First-principles data

With dielectric-dependent PBE0, we obtain for a Ta<sub>2</sub>O<sub>5</sub>/SiGe gate stack (remark: a learned potential made the glass; this method failed its lab check) a calculated electronic band gap of the insulating layer of 5.679 eV.

With dielectric-dependent PBE0, we obtain for a Hf<sub>0.8</sub>Mg<sub>0.2</sub>O<sub>1.31</sub>N<sub>0.33</sub>/GaN gate stack (remark: a learned potential made the glass) a calculated electronic band gap of the insulating layer of 4.822 eV.

Calculations on amorphous MgO on monolayer WSe2 with dielectric-dependent PBE0 (remark: a learned potential made the glass; this method failed its lab check) yield a calculated electronic band gap of the insulating layer of 5.660 eV.

Calculations on a La<sub>0.9</sub>Hf<sub>0.1</sub>O<sub>1.55</sub>/InAlAs<sub>2</sub> gate stack with dielectric-dependent PBE0 (remark: a learned potential made the glass; this method failed its lab check) yield a calculated electronic band gap of the insulating layer of 5.159 eV.

With dielectric-dependent PBE0, we obtain for a ScO<sub>0.91</sub>N<sub>0.39</sub>/GaN gate stack (remark: a learned potential made the glass) a calculated electronic band gap of the insulating layer of 3.968 eV.

With dielectric-dependent PBE0, we obtain for amorphous Ga0.9Si0.1O1.13N0.28 on GaN (remark: a learned potential made the glass) a calculated electronic band gap of the insulating layer of 3.963 eV.

With dielectric-dependent PBE0, we obtain for a Ti<sub>0.9</sub>P<sub>0.1</sub>O<sub>2.05</sub>/InP gate stack (remark: a learned potential made the glass; this method failed its lab check) a calculated electronic band gap of the insulating layer of 5.111 eV.

Calculations on a Be<sub>0.8</sub>Al<sub>0.2</sub>O<sub>1.1</sub>/single-layer MoS<sub>2</sub> gate stack with dielectric-dependent PBE0 (remark: a learned potential made the glass; this method failed its lab check) yield a calculated electronic band gap of the insulating layer of 8.001 eV.

With dielectric-dependent PBE0, we obtain for amorphous Si0.8Ga0.2O1.38N0.35 on 4H-SiC (remark: a learned potential made the glass) a calculated electronic band gap of the insulating layer of 6.793 eV.

Calculations on a Ca<sub>0.6</sub>La<sub>0.4</sub>O<sub>1.2</sub>/4H-SiC gate stack with dielectric-dependent PBE0 (remark: a learned potential made the glass) yield a calculated electronic band gap of the insulating layer of 4.684 eV.

Calculations on a Ta<sub>0.9</sub>Ga<sub>0.1</sub>O<sub>2.4</sub>/single-layer WSe<sub>2</sub> gate stack with dielectric-dependent PBE0 (remark: a learned potential made the glass; this method failed its lab check) yield a calculated electronic band gap of the insulating layer of 5.656 eV.

Calculations on a La<sub>0.7</sub>Ga<sub>0.3</sub>O<sub>1.5</sub>/GaN gate stack with dielectric-dependent PBE0 (remark: a learned potential made the glass) yield a calculated electronic band gap of the insulating layer of 5.306 eV.

With dielectric-dependent PBE0, we obtain for a Ca<sub>0.6</sub>Ti<sub>0.4</sub>O<sub>1.4</sub>/4H-SiC gate stack (remark: a learned potential made the glass) a calculated electronic band gap of the insulating layer of 5.959 eV.

With dielectric-dependent PBE0, we obtain for amorphous Ti0.9Zr0.1O1.71N0.19 on SiGe (remark: a learned potential made the glass; this method failed its lab check) a calculated electronic band gap of the insulating layer of 4.078 eV.

Calculations on a Sc<sub>0.7</sub>Si<sub>0.3</sub>O<sub>1.65</sub>/Si gate stack with dielectric-dependent PBE0 (remark: a learned potential made the glass; this method failed its lab check) yield a calculated electronic band gap of the insulating layer of 6.839 eV.

With dielectric-dependent PBE0, we obtain for a Zr<sub>0.9</sub>Sr<sub>0.1</sub>O<sub>1.9</sub>/single-layer MoTe<sub>2</sub> gate stack (remark: a learned potential made the glass; this method failed its lab check) a calculated electronic band gap of the insulating layer of 5.574 eV.

With dielectric-dependent PBE0, we obtain for amorphous Tb2O3 on monolayer WS2 (remark: a learned potential made the glass; this method failed its lab check; 4f levels left out) a calculated electronic band gap of the insulating layer of 5.158 eV.

Calculations on a Hf<sub>0.6</sub>Zr<sub>0.4</sub>O<sub>2</sub>/SiGe<sub>3</sub> gate stack with dielectric-dependent PBE0 (remark: a learned potential made the glass; this method failed its lab check) yield a calculated electronic band gap of the insulating layer of 5.797 eV.

Calculations on a Nb<sub>0.7</sub>Ba<sub>0.3</sub>O<sub>2.05</sub>/Ge gate stack with dielectric-dependent PBE0 (remark: a learned potential made the glass; this method failed its lab check) yield a calculated electronic band gap of the insulating layer of 5.666 eV.

Calculations on a MgO/InGaAs<sub>2</sub> gate stack with dielectric-dependent PBE0 (remark: a learned potential made the glass; this method failed its lab check) yield a calculated electronic band gap of the insulating layer of 5.660 eV.

With dielectric-dependent PBE0, we obtain for a Ti<sub>0.6</sub>Si<sub>0.4</sub>O<sub>2</sub>/4H-SiC gate stack (remark: a learned potential made the glass) a calculated electronic band gap of the insulating layer of 6.119 eV.

With dielectric-dependent PBE0, we obtain for an AlNbO<sub>4</sub>/single-layer WS<sub>2</sub> gate stack (remark: a learned potential made the glass; this method failed its lab check) a calculated electronic band gap of the insulating layer of 5.868 eV.

With dielectric-dependent PBE0, we obtain for amorphous Ca0.8La0.2O1.1 on Si (remark: a learned potential made the glass; this method failed its lab check) a calculated electronic band gap of the insulating layer of 4.676 eV.

Calculations on an Al<sub>2</sub>Si<sub>2</sub>O<sub>7</sub>/GaAs gate stack with dielectric-dependent PBE0 (remark: a learned potential made the glass; this method failed its lab check) yield a calculated electronic band gap of the insulating layer of 8.555 eV.

With dielectric-dependent PBE0, we obtain for a Sc<sub>0.9</sub>B<sub>0.1</sub>O<sub>1.5</sub>/GaSb gate stack (remark: a learned potential made the glass; this method failed its lab check) a calculated electronic band gap of the insulating layer of 6.049 eV.

With dielectric-dependent PBE0, we obtain for a Ga<sub>0.9</sub>Sn<sub>0.1</sub>O<sub>1.55</sub>/GaN gate stack (remark: a learned potential made the glass) a calculated electronic band gap of the insulating layer of 4.338 eV.

Calculations on a SiO<sub>0.44</sub>N<sub>1.04</sub>/InAlAs<sub>2</sub> gate stack with dielectric-dependent PBE0 (remark: a learned potential made the glass; this method failed its lab check) yield a calculated electronic band gap of the insulating layer of 5.788 eV.

Calculations on a Hf<sub>0.5</sub>Ti<sub>0.5</sub>O<sub>1.71</sub>N<sub>0.19</sub>/GaN gate stack with dielectric-dependent PBE0 (remark: a learned potential made the glass) yield a calculated electronic band gap of the insulating layer of 4.306 eV.

Calculations on a Si<sub>0.7</sub>Al<sub>0.3</sub>N<sub>1.23</sub>/GaN gate stack with dielectric-dependent PBE0 (remark: a learned potential made the glass) yield a calculated electronic band gap of the insulating layer of 4.670 eV.

With dielectric-dependent PBE0, we obtain for amorphous Hf0.9La0.1O1.95 on Si (remark: a learned potential made the glass; this method failed its lab check) a calculated electronic band gap of the insulating layer of 6.077 eV.

With dielectric-dependent PBE0, we obtain for a Ba<sub>0.7</sub>Al<sub>0.3</sub>O<sub>1.15</sub>/4H-SiC gate stack (remark: a learned potential made the glass) a calculated electronic band gap of the insulating layer of 4.726 eV.

Calculations on amorphous HfMgO3 on monolayer MoTe2 with dielectric-dependent PBE0 (remark: a learned potential made the glass; this method failed its lab check) yield a calculated electronic band gap of the insulating layer of 6.166 eV.